Computed values

Calculations on BaIrO5 (P-1) with r²SCAN+rVV10 yield a D_calc of 7.20 g/cm^3, a signed distance to the hull of all other phases (positive above) of 125 meV atom⁻¹ and an atomisation energy per atom of 4.78 eV per atom.

Calculations on infinite-layer SrCuO2 (P4/mmm) with HSE yield a magnetic moment of 0.00 μ_B/atom.

With r²SCAN+rVV10, we obtain for CuMgNiCoSe4 (P-6m2) a D_calc of 6.07 g/cm^3, a signed distance to the hull of all other phases (positive above) of 111 meV atom⁻¹, an atomisation energy per atom of 3.84 eV per atom and a N(E_F) of 0.37 per eV per atom.

With r²SCAN, we obtain for Fe5Ga2Si (I4/mmm) an atomic volume of 12.2 Å3/atom.

With r²SCAN, we obtain for Mg2Ga2O5 (Pbam) an atomic volume of 9.5 Å3/atom.

With SCAN, we obtain for SrZr2As3 (P-3m1) a magnetic moment of 0.00 μ_B/atom.

With GGA-PBEsol, we obtain for Nb4Si (R-3) a magnetic moment of 0.00 μ_B/atom.

Calculations on Mg3ZnS4 (P-43m) with HSE yield a theoretical direct gap E_g^dir of 4.10 eV.

Calculations on Cu2TiO3(SeO3) (P-1) with r²SCAN+rVV10 yield a D_calc of 4.71 g/cm^3, a signed distance to the hull of all other phases (positive above) of 84 meV atom⁻¹ and an atomisation energy per atom of 4.80 eV per atom.

Calculations on Rh(NO2)3 (R3) with r²SCAN yield a D_calc of 3.45 g/cm^3, a signed distance to the hull of all other phases (positive above) of 25 meV atom⁻¹ and an atomisation energy per atom of 4.03 eV per atom.

Calculations on La2MgNiO5 (P2_1/m) with r²SCAN+U yield a theoretical direct gap E_g^dir of 3.00 eV.

Calculations on Ba4PtIr2O12 (C2/m) with r²SCAN (remark: the magnetic order is undecided) yield a magnetic moment of 0.00 μ_B/atom.

With r²SCAN+rVV10, we obtain for Pb2AsI (R-3m) a D_calc of 7.85 g/cm^3, a signed distance to the hull of all other phases (positive above) of -23 meV atom⁻¹, an atomisation energy per atom of 3.05 eV per atom and a N(E_F) of 0.03 per eV per atom.

With r²SCAN+U, we obtain for VSiO3 (Cmcm) a magnetic moment of 0.00 μ_B/atom.

With r²SCAN+rVV10, we obtain for SiTeS4 (C222_1) a theoretical direct gap E_g^dir of 1.67 eV.

Calculations on Y2Cu5Bi (P-6m2) with r²SCAN yield an atomic volume of 20.3 Å3/atom.

Calculations on Fr2Nd2MgCdPo6 (Amm2) with HSE (remark: 4f levels left out) yield a theoretical direct gap E_g^dir of 1.78 eV and a theoretical band gap including spin-orbit coupling of 1.09 eV.

With r²SCAN+U+rVV10, we obtain for CuCoSc2O5 (P3m1) an atomic volume of 11.6 Å3/atom.

With r²SCAN, we obtain for the K2Ag4CdF16 (101) surface (P422) (remark: may be polar) a surface energy of 0.40 J/m².

Calculations on TiNb3PS5 (P2_1) with r²SCAN yield a D_calc of 4.77 g/cm^3, a signed distance to the hull of all other phases (positive above) of 50 meV atom⁻¹, an atomisation energy per atom of 5.54 eV per atom and a N(E_F) of 0.13 per eV per atom.

With r²SCAN, we obtain for NaCa2CuS3 (R3m) a shear modulus μ of 24 GPa and an E of 61 GPa.

With r²SCAN, we obtain for ZrMo2N4 (Pbcn) a formation enthalpy of -1.13 eV per atom.

With r²SCAN, we obtain for Mn6WO12 (R-3) an energy lowering from the most stable collinear to a spiral spin structure of 0.0 meV per magnetic atom, a turn angle per unit length of the magnetic spiral of 0 ° per nm and a departure from collinearity between the closest mutually rotated neighbouring moments in the spiral of 0.00 deg.

With r²SCAN, we obtain for Cs2EuO2 (P-1) a formation enthalpy of -1.98 eV per atom.

With HSE, we obtain for Cs6MgSc4TiS12 (P2/m) a formation enthalpy of -1.70 eV per atom.

With HSE, we obtain for Ac4Ni4Hf3Sn4F8 (P3m1) a theoretical E_g of 0.00 eV.

Calculations on CaAl2C2 (P-3m1) with diffusion Monte Carlo on cohesion (with LDA's fixed nodes, against r²SCAN) yield a cohesive energy correction ΔE_coh from diffusion quantum Monte Carlo of -0.07 eV per atom.

Calculations on YScZrO5 (P-1) with r²SCAN yield a formation enthalpy of -3.78 eV per atom.

Experimentally, FePO4 (phase not stated) has a formation enthalpy of -1297.5 kJ/mol (298 K). Calculations on FePO4 (C2) with r²SCAN+U yield a formation enthalpy of -1.86 eV per atom.

In experiments on Al2Te3 (phase not stated), the formation enthalpy is -78 kcal/mol (298 K, combustion microbomb calorimetry). With r²SCAN+rVV10, we obtain for Al2Te3 (Cc) (no spin) a formation enthalpy of -0.52 eV per atom.

Calculations on germanium(IV) fluoride (Cmce) (no spin) with r²SCAN+rVV10 yield a theoretical direct gap E_g^dir of 4.97 eV.

Calculations on MgZnMo2N4 (Pm) with r²SCAN yield a formation enthalpy of -0.73 eV per atom.